First-principles data

With ωB97X-D3(BJ), we obtain for gaseous NiF(iPr-amd) (name: (N,N'-diisopropylacetamidinato)fluoronickel) a Ni-F distance of 1.774 Å, a shortest Ni-N distance (center to ligand) of 1.896 Å, a longest Ni-N distance (center to ligand) of 2.036 Å, a smallest F-Ni-N angle of 122 degrees, a largest F-Ni-N angle of 171 degrees and a N-Ni-N angle of 67 degrees.